- SrPtIn4 (space group Cmcm): r2SCAN, from the Fermi surface mean plasma frequency 4.81 eV
- orthorhombic BaCu2Al3 (space group Cmcm): r2SCAN, from the Fermi surface mean plasma frequency 2.98 eV
- tetragonal Ta2Se (space group P4/nmm): r2SCAN, from the Fermi surface mean plasma frequency 2.75 eV